- NiLaSb2 (P4/nmm), (1 0 1) face, non-spin-polarized: r2SCAN+rVV10 surface energy 0.9 J/m2
- ScSrSb (P4/nmm): r2SCAN+rVV10 net magnetic moment 0.6 μB/atom
- doped GaAs layer (d = 1 µm, N = 1·10¹⁵ cm⁻³): PBE bands matched to HSE06, with golden-rule ionisation and PBE phonon scattering in an energy-diffusion equation field at which holes ionise 10⁴ times per cm 0.296 MV/cm
- defect chalcopyrite Al2ZnTe4: HSE06+D3 net magnetic moment 0.0 μB/atom
- CdTlNaF6 (I4mm), element: F, temperature: 800, vacancies: 0: PET-MAD corrected by r2SCAN, by classical dynamics log10 of F's tracer diffusion coefficient (or its upper limit) at 800 K in the perfect crystal, in dynamics under a potential corrected by DFT -5.26 cm²/s, log ionic conductivity of F (or its upper limit) at 800 K in the perfect crystal 0.30 log₁₀ of S/cm, activation energy of F's diffusion in the perfect crystal, in dynamics under a potential corrected by DFT 0.32 eV
- Sn2CdTe4 (R-3m): r2SCAN+rVV10 theoretical band gap 0.0 eV
- Al2YGe2 (P-3m1): GGA-PBE density 4.54 g/cm³, energy above competing phases -19 meV/atom, cohesive energy 4.13 eV/atom, states at Fermi level 0.30 per eV per atom
- BaLiHTe (P3m1), compare: mixture: DFT-LDA theoretical band gap in LDA 2.09 eV